Computed values

[r2SCAN ΔSCF on r2SCAN+rVV10 geometries] bare cubic TaN(100), distorted, surface Ta atom (bonded to 3 N, and to N of the adsorbate; level with the adsorbate-free surface's top heavy atom) beside reacted NF3 (split into N (on Ta) and 3 × F (on Ta)), coverage 0.65 per nm² (remark: its lab check passed, but had no case like this; the thin slab distorts; the surface is metastable, as it has a lower form; the slab is probably too thin, so it may be 0.4 eV off; its calibration, in a metal, may not carry over; other products may be lower): core-level Ta 4f7/2 binding energy (from the Fermi level, calibrated to one measured line) = 23.72 eV